DFT results

In transport along the Σ9 (221) symmetric [1-10]-tilt grain boundary in face-centered cubic Cu was studied in r²SCAN (remark: this method missed its lab check; may depend on the cell's width), where its activation energy for diffusion along [11-4] (including any defect formation energy) equals 1.29 eV, its activation energy difference relative to bulk diffusion, along the easiest direction equals -0.82 eV and its Q_gb,min − Q_bulk + E_seg equals -1.29 eV.